HSE06 predicts that a Ge dangling bond (backed by two Si and one Ge) with N in place of the Ge near the interface of SiO2 on relaxed Si0.25Ge0.75(001) (0.9 Å into the Si0.25Ge0.75 from interface 1) (remark: one site in one model; shallow levels aren't counted) has a sole stable charge state within the Si₀.₂₅Ge₀.₇₅ band gap of 0.00 e.